Simulation summary

PBE+D3(BJ) gives SnSeTe (space group P3m1) a volume of 27 A^3/atom.